r2SCAN (relaxing) run on Σ3 (110) twist boundary in copper with sulfur replacing the host atom at the large-volume site finished: grain boundary segregation energy per defect = -0.613 eV, grain boundary energy (GBE) = 0.464 J/m2, excess volume Vex = 0.865 Å, GB resistance-area product (RA) = 0.6718 fΩ m²